formula & symmetry & case & method & remark & result \\
\hline
monoclinic ZrO$_2$ & P2$_1$/c, No. 14 & O$_\text{i}$-Nb$_\text{Zr}$ pair & HSE06 & - & metastable E(0/-1) - E$_{VBM}$ 1.79 eV; metastable E$_{CBM}$ - E(0/-1) 3.42 eV \\
3C-GaP & - & S$_\text{P}$-O$_\text{P}$ pair & r²SCAN & the host may rearrange around O_P–S_P(0) & metastable E(+1/0) - E$_{VBM}$ 0.32 eV \\
fluorite CaF$_2$ & - & H$_\text{i}$-H$_\text{i}$ pair & r²SCAN & - & metastable E(-1/-2) - E$_{VBM}$ 5.35 eV \\
zinc-blende CdTe & F-43m & Cl on Te's site next to a vacancy of Te & r²SCAN & the host may rearrange around Cl_Te–v_Te(+1) & metastable E(+2/+1) - E$_{VBM}$ 0.00 eV \\